Simulation summary

SrNiCu2 (R3m), (11-20) surface, 4.1 Å film by AM05 => density of states within about 0.2 eV of the Fermi level 0.540 states/eV per atom
Ba3Cu4Sb4 (P-1), Au substituting for Cu (3-fold site), 1 in 12 by PET-OMat-S (machine-learned potential) => substitution energy -0.66 eV
Hf6FeAs2 (hafnium iron arsenide) (P-62m) by r²SCAN => density 12.65 g/cm³, mean distance to the nearest neighbour 2.711 Å, lattice constant a 7.450 Å, lattice constant c 3.487 Å, mean distance from Hf to its 2 nearest neighbours 2.693 Å
intermetallic Fe4PtNi (Pmmm) by PBEsol+DMFT => largest lasting moment of a d shell in the paramagnet 2.033 μB, largest instantaneous moment of a d shell 2.504 μB
Pd3Ge4 (palladium germanide) (C2/m) by GGA-PBEsol => lattice constant a 6.823 Å, lattice constant b 3.920 Å, lattice constant c 9.257 Å, density 8.438 g/cm³, mean distance to the nearest neighbour 2.538 Å, mean distance from Pd to its 8 nearest neighbours 2.601 Å
rock-salt stannous selenide (Fm-3m), neutral v_Sn, Sn-rich case, periodic cell with 32 atoms by r²SCAN (remark: doubtful) => formation energy 0.60 eV
YCoSb2 (P4/nmm), (101) surface, 7.8 Å film by HSE => magnetic moment 0.42 μB per atom
CoRuP2 (cobalt ruthenium phosphide) (P21/m) by optPBE-vdW => density of states within about 0.2 eV of the Fermi level 0.371 states/eV per atom